Calculated properties

otherwise H-covered Si(001)-2×1, band of the antisymmetric B-Cl stretch of Cl bonded to B (one mode per cell) at the reacting site after the step BCl3(g) → BCl2* + Cl* (at the two atoms of one dimer (bare Si and bare Si)), 2.4 nm² cell / GGA-PBEsol (remark: not checked against measurements; the product may have lower forms) / infrared intensity (per cell, field normal to the surface): 15 km/mol
reaction HCOOH* → HCO* + OH* on Ru(0001) precovered with 1.9 (EtCp) per nm², 1.59 nm² cell / rev-vdW-DF2 (remark: this method missed its lab check on clean surfaces' barriers) / activation barrier from the adsorbed reactant: 0.24 eV
amorphous Si3N4 with 4.3 NH2 and 4.3 NH per 100 Å² of surface, reaction [C5H7O2]* + Mo(NMe2)4 → NMe2* + [C5H7O2]Mo(NMe2)3 (Mo(NMe2)4 = tetrakis(dimethylamido)molybdenum) at a full inhibitor layer of acetylacetone (enol) (bound by Hacac + NH2* → C5H7O2* + NH3; 3.4 per nm²), less one molecule per cell,, 1.16 nm² cell, gas at 10 Pa / transition-state theory on r2SCAN+rVV10 (remark: not checked against measurements; from a constrained structure, not a true saddle; its edge-sharing tetrahedra may be unusually reactive; one patch of a glass that a learned potential made; the slab has a lower form; with estimated vibrations) / log10 of the prefactor of the reaction from the adsorbed state in s⁻¹ (250 °C): 13.1 / log10 of the rate constant of the reaction from the adsorbed state in s⁻¹ (250 °C): -26.8
gas-phase reaction Hf(CH3)2Cp2 + Si(OH)(CH3)(OSiH3)2 → Hf(OSi(CH3)(OSiH3)2)(CH3)Cp2 + CH4, second reactant: a molecular model of a silanol beside a methyl; surface modeled: a low-k organosilicate / ωB97X-D3(BJ) / Hf-O distance (new bond in the first product): 1.98 Å / Hf-O Mayer bond order (new bond in the first product): 0.90 / Hirshfeld charge on the Hf in the first product: 0.58 e / H-C distance (new bond in the second product): 1.10 Å / H-C Mayer bond order (new bond in the second product): 1.00